DFT results

At the band alignment (HSE06, as a correction to r2SCAN+rVV10) level, the (10-1) facet of Co1 O6 Pb2 W1 [C2/m, no. 12] shows a limiting barrier from InP by HSE06 of 0.69 eV, a barrier for holes from InP by HSE06 at the most stable face of 0.69 eV and a barrier for electrons from InP by HSE06 at the most stable face of 0.71 eV.
According to band alignment (HSE06, as a correction to r2SCAN+rVV10), the (100) facet of olivine-type Cd2GeO4 [Pnma, no. 62] has a limiting barrier from InP by HSE06 of 0.09 eV, a barrier for holes from InP by HSE06 at the most stable face of 1.31 eV and a barrier for electrons from InP by HSE06 at the most stable face of 0.09 eV.
At the band alignment (HSE06, as a correction to r2SCAN+rVV10) level, the (010) facet of Cs1 Gd1 Te3 Zn1 [Cmcm, no. 63] shows a limiting barrier from InP by HSE06 of -2.44 eV, a barrier for holes from InP by HSE06 at the most stable face of -2.44 eV and a barrier for electrons from InP by HSE06 at the most stable face of 3.06 eV.
At the band alignment (HSE06, as a correction to r2SCAN+rVV10) level, the (001) facet of Cd1 I3 Tl1 [Pnma, no. 62] shows a limiting barrier from InP by HSE06 of 0.65 eV, a barrier for holes from InP by HSE06 at the most stable face of 0.65 eV and a barrier for electrons from InP by HSE06 at the most stable face of 0.76 eV.
According to band alignment (HSE06, as a correction to r2SCAN+rVV10), the (100) facet of Ba2 O6 Pr1 Ru1 [C2/m, no. 12] (remark: from the mean of two faces 1.0 eV apart; about 0.9 eV more on a face of like energy) has a limiting barrier from InP by HSE06 of -0.69 eV.
According to band alignment (HSE06, as a correction to r2SCAN+rVV10), the (100) facet of F1 Nb1 O4 Zr1 [P222_1, no. 17] has a limiting barrier from InP by HSE06 of -0.35 eV, a barrier for holes from InP by HSE06 at the most stable face of 3.62 eV and a barrier for electrons from InP by HSE06 at the most stable face of -0.35 eV.
According to band alignment (HSE06, as a correction to r2SCAN+rVV10), the (111) facet of Ca2 Dy1 O6 Ru1 [C2/m, no. 12] (remark: about 0.4 eV less on a face of like energy) has a limiting barrier from InP by HSE06 of 0.30 eV.
According to band alignment (HSE06, as a correction to r2SCAN+rVV10), the (105) facet of Co1 Cu2 O2 Se2 Sr2 [I4/mmm, no. 139] has a limiting barrier from InP by HSE06 of -1.06 eV, a barrier for holes from InP by HSE06 at the most stable face of -1.06 eV and a barrier for electrons from InP by HSE06 at the most stable face of 1.96 eV.